At the CCSD(T)//ωB97X-D3(BJ) level, H-atom loss on electron ionization of gaseous CHF=CF (products: C2F2⁺ + H + 2 e⁻) (parent molecule: 1,2-difluorovinyl radical) (remark: not checked against measurements) shows a thermodynamic threshold (T = 0 K) of 13.82 eV.
According to RPBE//rev-vdW-DF2, the reaction CCHCHO* → CCHCO* + H* on Ir(111) (remark: not checked against measurements) has a reaction energy relative to isolated adsorbed species, without coadsorbate interactions of -0.16 eV.
At the HSE06 hybrid DFT level, an N vacancy with added F near the interface of Si3N4 on Si(001) (0.1 Å into the Si from interface 1) (remark: one site in one model) shows a total spin magnetic moment (q = 0) of 0.00 μB, a F–Si bond length, the shortest bond of the F atom, in charge state 0 of 1.629 Å and an IAO partial charge on F (charge state 0) of -0.53 e.
According to scalar-relativistic r2SCAN, an isolated pair of neutral Ar and Mn atoms (lowest electronic state found, head-on collision, by centre-of-mass energy) (remark: not checked against measurements) has a distance of closest approach at 1000 eV of 0.4804 Å and a distance of closest approach at 3000 eV of 0.3212 Å.